| crystal | space group | case | theory | remark | result |
|---|---|---|---|---|---|
| Ge-substituted InN (P63mc, In-site dopant fraction 2.78%, dopant density 8.9×10²⁰ cm⁻³) | - | periodic charge-neutral doping, pristine r2SCAN lattice constants, SOC not included | LAK on r²SCAN geometries | not checked against measurements | number of free electrons donated by each dopant atom 1 |
| hydroxylated monoclinic HfO2(001), with 7.6 bridging OH per nm² | - | band of the Mo-Cl stretch of Cl bonded to Mo (one mode per cell) at the reacting site before the step O-H* + O-MoO2Cl* → (O)2MoO2* + HCl (earlier: MoO2Cl2 binds at O-H and loses Cl as HCl), 1.1 nm² cell | PBEsol | - | mean bond distance of the stretching bonds 2.367 Å |
| reaction W((CH3)3CN)2(N(CH3)2)2* → W((CH3)3CN)(N(CH3)2)2* + (CH3)3CN* on W(110) | - | - | harmonic transition-state theory on rev-vdW-DF2 | this method missed its lab check on barriers | 200 °C forward rate constant, log10(k/s⁻¹) 8.0; 300 °C forward rate constant, log10(k/s⁻¹) 9.0; 400 °C forward rate constant, log10(k/s⁻¹) 9.7; log10 of the reverse rate constant in s⁻¹ at 300 °C, per site at unit coverages -7.3; log10 of the reactive uptake coefficient per gas-surface collision at T = 300 °C 0.0 |
| titanium disilicide | Fddd | unsupported (111) film with a thickness of 1.24 nm, made, a the shortest and c the longest lattice parameter, 20-atomic-layer film, Si-terminated top and bottom by a cut 0.28 Å above the next Si layer, F coverage of 4.4 atoms/nm² as an ordered layer on the top face | RPBE on rescaled r²SCAN geometries | this method missed its lab check on elements' work functions | WF (avg. of top and bottom faces) 5.03 eV |
| amorphous phase of In-Ga-Zn-O with 5:1:3 cation stoichiometry | - | O atom (bonded to 1 Ga and 3 Zn; 2.76 Å from the defect) at an O vacancy (charge 0; the missing O was bonded to 1 In, 1 Ga and 1 Zn; nearest metals Ga at 1.4 Å, Zn at 1.6 Å, In at 2.1 Å, Zn at 3.3 Å and Zn at 3.4 Å) | r2SCAN | such values missed their lab check; a learned potential made the glass | C_Q (e²qQ/h) of ¹⁷O -3.51 MHz; electric field gradient asymmetry parameter 0.56 |
| amorphous In-Ga-Zn oxide (In:Ga:Zn = 1:1:2) | - | Zn atom (bonded to 4 O; 3.89 Å from the defect) at an O vacancy holding one H (charge +1; as H on metal; the missing O was bonded to 1 In and 2 Zn; nearest metals Zn at 1.9 Å, Zn at 1.9 Å, In at 2.8 Å, Ga at 3.2 Å and Ga at 3.4 Å) | HSE06 on r²SCAN geometries | such values missed their lab check; a learned potential made the glass | electric quadrupole interaction constant C_Q(⁶⁷Zn) 31.3 MHz |
| gas-phase protonolysis TS for Ta(CH₃)₃Cl₂ + PH₃ → Ta(CH₃)₂(PH₂)Cl₂ + CH₄ | - | singlet-state reaction | ωB97X-D3(BJ) | - | breaking tantalum–carbon bond distance 2.36 Å; Ta-C Mayer bond order (breaking bond) 0.72; breaking hydrogen–phosphorus bond distance 1.66 Å; H-P Mayer bond order (breaking bond) 0.46; forming Ta–P bond length 2.53 Å; forming-bond Ta-P Mayer BO 0.81 |
| amorphous In-Ga-Zn oxide (In:Ga:Zn = 2:1:2) | - | Ga atom (with a share of the trapped electrons; neighbours O at 1.91, 1.96 and 2.01 Å; nearest metal In at 2.78 Å; 1.56 Å from the defect) at an O vacancy with one H 2.2 Å away (charge -1; as H on metal; the missing O was bonded to 3 In and 1 Ga; the metals nearest to the vacant site are Ga at 1.6 Å, In at 2.2 Å, In at 2.5 Å, In at 2.5 Å and Ga at 3.4 Å) | HSE06 on r²SCAN geometries | such values missed their lab check; a learned potential made the glass; it may ionize in a larger cell; metals trap two of the electrons, and in HSE06 such forms are almost never as stable as charge +1 | C_Q(⁷¹Ga) -25.3 MHz; electric field gradient asymmetry parameter 0.22 |
| SiO₂ (amorphous, dried, strained and exposed Si, free OH: 1.4/nm²) | - | N atom (bonded to 2 C and Si, and to Si of the surface) of intact adsorbed SiH(NMe2)3, surface coverage 0.69 nm⁻² | r²SCAN+rVV10 | one small patch, and a learned potential made the glass; the surface is metastable, as it has a lower form; at best metastable, as a reacted form is lower | minimum N–C bond length 1.49 Å; N-C bond length (max) 1.51 Å; r(N-Si) 1.86 Å; N–Si(surf) bond length 1.95 Å; vertical offset Δz from the highest non-H atom of the pre-adsorption surface 0.4 Å |
| beta-gallium sesquioxide | C2/m | S_O center, charge +1, spin 1/2, on the O site with 3 Ga at a mean 1.91 Å, about C1 symmetry, nucleus: Ga with 5 O at 1.92 to 2.12 Å and 1 S at 2.32 Å, 2.32 Å from the atom with the most spin | PBEsol on HSE06 geometries | this charge is never the stable one; the isotropic part lacks core polarization | ⁶⁹Ga isotropic hyperfine coupling -27.3 MHz; Ga-69 dipolar hyperfine constant A_dip (A∥ = A_iso + 2A_dip) -0.02 MHz |
| a-InGaZnO₄ (low density, 5.53 g/cc) | - | H atom (of a hydroxyl; nearest O at 0.967 and 2.52 Å; its O has In at 2.18 Å (which has 6 O), In at 2.25 Å (6 O)) at interstitial H (charge +1; as a hydroxyl; nearest metals In at 2.7 Å, In at 2.8 Å, In at 3.0 Å, Ga at 3.2 Å and Ga at 3.3 Å) | r2SCAN | such values missed their lab check, which had only other elements; a learned potential made the glass; includes a lasting rearrangement of the glass | C_Q(²H) 0.303 MHz; electric field gradient asymmetry parameter 0.02 |
| amorphous Ga-Zn oxide (Ga:Zn = 1:2) | - | O atom (bonded to 1 Ga and 2 Zn; to 1 Ga and 3 Zn without the defect; 2.80 Å from the defect) at an O vacancy holding one H (charge +1; as H on metal; the missing O was bonded to 4 Zn; nearest metals Zn at 1.7 Å, Zn at 2.0 Å, Zn at 2.2 Å, Zn at 2.7 Å and Zn at 3.2 Å) | LAK on r²SCAN geometries | such values missed their lab check; a learned potential made the glass | C_Q (e²qQ/h) of ¹⁷O 5.55 MHz |